First-principles data

We ran rev-vdW-DF2 on the MoSi$_2$(110) surface step SiHI$_2$(a) → SiHI(a) + I(a) (tetragonal phase, Mo/Si-terminated) (remark: not checked against measurements) and found that its reaction energy at infinite separation of the adsorbed species is 0.15 eV.

We ran r2SCAN on r2SCAN+rVV10 geometries on a surface Si atom (bonded to 3 Si, and to Cl of the adsorbate; 0.3 Å below the adsorbate-free surface's top heavy atom; one of 2 alike) beside reacted HfCl4 (split into Cl2Hf (on Si) and 2 × Cl (on Si)) on bare Si(100), with buckled dimers (p(2×2)) (coverage 0.85 per nm²) (remark: other products may be lower) and found that its ground-state Bader charge of Si is 0.64 e, its net Bader charge of the core-ionized silicon atom, core-hole charge included is -0.50 e and its range of initial-state Si 2p3/2 core-level shifts among like atoms (max − min) is 0.18 eV.

We ran transition-state theory on optB88-vdW//r2SCAN+rVV10 on the reaction Hf(OtBu)4 → C16H35HfO4* + H* (by C-H scission; Hf(OtBu)4 = tetrakis(tert-butoxo)hafnium) at a full inhibitor layer of trimethoxy(propyl)silane (bound by Si(nPr)(OMe)3 → SiC5H13O2* + CH2O* + ½ H2; 2.0 per nm²) on clean W(110) (supercell area 1.48 nm², p$_{gas}$ = 10 Pa) (remark: not checked against measurements; an unconfirmed saddle; the inhibitors move aside, over an unknown barrier; with estimated vibrations) and found that its Arrhenius E$_a$ of the reaction from the adsorbed state at 250 °C is 1.76 eV, its decadic logarithm of the rate coefficient in s⁻¹ for reaction out of the adsorbed state at 250 °C is -7.2, its log10 k$_r$ (reverse reaction, k$_r$ in s⁻¹) at 250 °C is 6.3 and its log10 γ (γ = reaction probability per collision) at 250 °C is -15.6.

We ran r2SCAN+rVV10 on r2SCAN geometries on Ga interstitial in hydrogenated amorphous silicon carbonitride (a-SiCN:H, 39 at.% H) (charge state +2, E$_F$ at midgap, averaged over the lowest-energy site of each cell) (remark: not checked against measurements; the glass is a bond-switching model; charge or spin leaves the guest in some cells) and found that its insertion energy relative to bulk Ga is 3.82 eV and its solution energy referenced to the isolated Ga atom is 0.79 eV.

We ran scalar-relativistic r2SCAN on an isolated pair of neutral Zr and Lu atoms (lowest electronic state found) and found that its energy difference ΔE between the second-lowest and lowest electronic configurations found at a separation of 1.5 Å is 0.29 eV, its energy difference ΔE between the second-lowest and lowest electronic configurations found at a separation of 1.6 Å is 0.03 eV, its energy difference ΔE between the second-lowest and lowest electronic configurations found at a separation of 1.8 Å is 0.36 eV, its energy difference ΔE between the second-lowest and lowest electronic configurations found at a separation of 2 Å is 0.04 eV, its energy difference ΔE between the second-lowest and lowest electronic configurations found at a separation of 2.2 Å is 0.01 eV and its energy difference ΔE between the second-lowest and lowest electronic configurations found at a separation of 2.4 Å is 0.15 eV.

When the reaction MoCl5* → MoCl4* + Cl* on Mo(110) precovered with 10.7 H per nm² (1.12 nm² cell) is calculated with harmonic transition-state theory on RPBE//rev-vdW-DF2 (remark: the layer rearranges into a higher form than its reference, and a lower one may exist; an adsorbed state may be short-lived; it may split as it lands; a ligand has nearly left the adsorbed molecule; the saddle has no imaginary mode on a rigid slab; may be too fast, as any rise to the separated fragments isn't counted), the log10 of the forward rate coefficient in s⁻¹ at 200 °C is 12.1, the log10 of the forward rate coefficient in s⁻¹ at 300 °C is 12.2 and the log10 of the forward rate coefficient in s⁻¹ at 400 °C is 12.2.

When the aqueous half-reaction [WO(OH)2(H2O)3]⁺ + e⁻ ⇌ [W(OH)4(H2O)2] is calculated with PBE0-D3(BJ)/SMD//B3LYP-D4 with no outer waters and a literature proton hydration energy (remark: the same calculation in ωB97M-V/SMD missed its lab check; the method's mean absolute error on like measurements is 0.38 V), the standard electrode potential vs SHE is -0.92 V.

We ran LDA on r2SCAN+rVV10 geometries on Mg in place of Al paired with a vacancy of N at the 180° domain wall on (10-10) in wurtzite AlN (the zigzag inversion boundary IDB*, charge +2, defect at (0.333, 0.667, 0) and (0.333, 0.667, -0.5) of the non-polar parent's cell, one defect per 93 Å² of wall, wall moving held flat) (remark: not checked against measurements; uncorrected for its images' field, which can attract the wall) and found that its energy barrier for the domain wall to step through the defect in the easier direction is 1.963 eV, its ΔE‡ of the domain-wall step through the defect, harder direction is 3.105 eV, its largest overall uphill energy for the domain wall to get past the defect, easier of the two directions is 3.653 eV and its maximum cumulative energy rise as the domain wall passes the defect, harder direction is 3.691 eV.

We ran optB88-vdW//r2SCAN+rVV10 on (benzene)(1,3-cyclohexadiene)ruthenium adsorbed on a full inhibitor layer of acetic acid (bound by AcOH → C2H3O2* + ½ H2; 7.6 per nm²), less one molecule per cell, on clean Ru(0001) (1.57 nm² supercell) (remark: not checked against measurements) and found that its molecular ΔE$_{ads}$ (negative for binding) is -0.67 eV.

We ran LC-ωPBE-D3(BJ)/SMD//B3LYP-D4 on the aqueous cleavage of the Si-H bond of SiH(GeH3)2-H (a cluster model of SiGe) by OH⁻ (3 further explicit waters, etchant at 1 mol/L, associative path) (remark: this method missed its lab check; in ωB97M-V/SMD it lies below a neighboring minimum, so is no barrier from that side) and found that its free energy of the H-transfer transition state TS3 relative to the isolated reactants at 25 °C is 65.2 kJ mol⁻¹.

We ran r2SCAN on HSE06 geometries on interstitial C in monoclinic HfO2 (P21/c) (charge -1, spin 1/2, about C1 symmetry, nucleus: Hf with 7 O at 2.05 to 2.24 Å, 4.79 Å from the atom with the most spin) (remark: this charge is never the stable one) and found that its integrated spin magnetization in the atom's Voronoi volume is 0.005 electrons.

We ran scalar-relativistic r2SCAN on a neutral H atom interacting with a neutral V atom in vacuum (lowest state found, impact parameter b = 0, vs. E$_{cm}$) (remark: not checked against measurements) and found that its closest-approach distance at 300 eV is 0.2803 Å, its closest-approach distance at 1000 eV is 0.1444 Å and its closest-approach distance at 3000 eV is 0.0697 Å.